Calculated properties

Task: estimate the GGA-PBEsol result for hexagonal CdZnSSe (#186) (+2% biaxial strain in the (10-10) plane).
Answer: ΔE vs. the undeformed cell 5.448 meV per atom and average of the two in-plane principal stresses (tension taken as positive) 1.941 GPa

Task: estimate the SevenNet-l3i5 (machine-learned potential) result for orthorhombic Nb<sub>5</sub>Ag (#65) (+1.6% uniaxial strain along [001], other dimensions held).
Answer: ΔE vs. the undeformed cell 2.793 meV per atom and stress along the uniaxial loading direction (positive for tension) 3.036 GPa

Q: What does r²SCAN+D3(BJ) give for Hf3SSe3Te2 (Cm) (-1.6% biaxial strain in the (100) plane)?
A: The ΔE vs. the undeformed cell is 3.194 meV per atom and the average of the two in-plane principal stresses (tension taken as positive) is -1.134 GPa.

Task: estimate the MACE-MPA-0 (machine-learned potential) result for tetragonal Mo<sub>4</sub>CrSi<sub>3</sub> (#140) (+1% biaxial strain in the (100) plane, other dimensions held).
Answer: ΔE vs. the undeformed cell 4.696 meV per atom and average of the two in-plane principal stresses (tension taken as positive) 5.269 GPa

Task: estimate the MACE-MPA-0 (machine-learned potential) result for tetragonal cobalt monoboride (CoB) (#141) (+0.5% biaxial strain in the (001) plane).
Answer: ΔE vs. the undeformed cell 0.525 meV per atom and average of the two in-plane principal stresses (tension taken as positive) 2.128 GPa

Q: What does revTPSS give for tetragonal MgSc<sub>2</sub>Fe (#123) (-2% biaxial strain in the (001) plane)?
A: The ΔE vs. the undeformed cell is 8.701 meV per atom and the average of the two in-plane principal stresses (tension taken as positive) is -3.279 GPa.

Q: What does r²SCAN give for WO3 (P4/nmm) (+6.75% shear strain between [100] and [001])?
A: The ΔE vs. the undeformed cell is 12.40 meV per atom and the shearing stress (τ) is 4.174 GPa.

Task: estimate the GGA-PBEsol result for tetragonal K<sub>2</sub>TeBrCl<sub>5</sub> (#107) (+2.4% uniaxial strain along [100], other dimensions held).
Answer: ΔE vs. the undeformed cell 0.205 meV per atom and stress along the uniaxial loading direction (positive for tension) 0.513 GPa